DFT results

MS-B86bl run on Sr2NiO2F2 (I4/mmm) finished: magnetization M = 0.14 μB/atom
PBEsol run on TiPd5Si4 (P4/mmm) finished: magnetization M = 0.07 μB/atom
MS-B86bl run on cubic perovskite calcium ferrate(IV), with the lattice vectors of SrFeO3 finished: magnetization M = 0.73 μB/atom
PBEsol run on Cu2SiO4 (I-42d), -0.8% equibiaxial strain in (001) finished: magnetization M = 0.24 μB/atom
PBEsol run on L12 MnPt3 (Pm-3m) finished: magnetization M = 1.05 μB/atom [experimental value: saturation moment per atom = 1.01 μB (Cu3Au type, 0 K, ordered state)]
PBEsol run on Ni2In (Fd-3m), with the lattice vectors of Cu2In finished: magnetization M = 0.00 μB/atom
HSE06 run on Rh2Ni3 (Immm) (remark: doubtful: the cell isn't fully relaxed) finished: magnetization M = 0.99 μB/atom
optB86b-vdW run on CoAg7 (I4/mmm), with the lattice vectors of CoPd7 finished: magnetization M = 0.17 μB/atom
LDA (VWN) run on NiPtCuAl (Pmmm), with the lattice vectors of AgPtCuAl finished: magnetization M = 0.00 μB/atom
HSE06 run on CrMo2Fe6Si3 (Immm) finished: magnetization M = 0.49 μB/atom
mBEEF run on nickel monoxide (R-3m), -3% [1-100] uniaxial strain finished: magnetization M = 0.00 μB/atom
PBEsol run on Ba2IrPdO6 (Fm-3m) (remark: not the ground state) finished: magnetization M = 0.33 μB/atom